According to DFT-PBEsol, neutral gallium on the gold site (Ga$_\text{Au}$) in AuGa$_{2}$Se$_{4}$ (P$\bar{4}$2m, no. 111) (28-atom cell, from the pure elements) has a defect formation energy of -1.8 eV.
At the rVV10 level, a neutral selenium vacancy (V$_\text{Se}$) (site 3 of 3) in PdNb$_{2}$Se$_{6}$ (C2/m, no. 12) (27-atom cell, from the pure elements) shows a defect formation energy of 1.6 eV.
At the DFT-r2SCAN level, a neutral Ba-on-La antisite in BaLa2Mn2O7 (I4/mmm) (24-atom cell, from the pure elements) shows a defect formation energy of 2.3 eV.
According to optB86b-vdW, a neutral Al-on-Ge antisite in Ca3ZnAl3Ge2 (P-62m) (27-atom cell, from the pure elements) (remark: doubtful: it includes the strain energy of another functional's geometry) has a defect formation energy of 1.0 eV.
According to DFT-HSE06, a neutral gallium vacancy (V$_\text{Ga}$) in ordered Sc$_{0.5}$Ga$_{0.5}$N (C2/m, no. 12) (32-atom cell, from the pure elements) (remark: doubtful: it includes the strain energy of another functional's geometry) has a defect formation energy of 6.8 eV.
At the DFT-HSE06 level, a neutral zirconium vacancy (V$_\text{Zr}$) (13-fold site) in Zr$_{6}$RhSb$_{2}$ (P31m, no. 157) (27-atom cell, from the pure elements) (remark: doubtful: it includes the strain energy of another functional's geometry) shows a defect formation energy of 3.2 eV.
At the SevenNet-l3i5 (machine-learned potential) level, a neutral Zn-on-Sn antisite in ZnGa2SnN4 (I-4) (40-atom cell, from the pure elements) shows a defect formation energy of 2.1 eV.
According to mBEEF, a neutral tantalum vacancy (V$_\text{Ta}$) in K$_{3}$ZrTa$_{2}$O$_{9}$ (P$\bar{3}$m1, no. 164) (30-atom cell, from the pure elements) (remark: doubtful: it includes the strain energy of another functional's geometry) has a defect formation energy of 19.1 eV.